DFT results

Formula  Space group  Case  Functional  Surface energy σ [J m-2]
tetragonal La2H5  I41/amd  (1 1 0) face, film 3.9 angstroms in thickness  PET-OMat-S (machine-learned potential)  0.68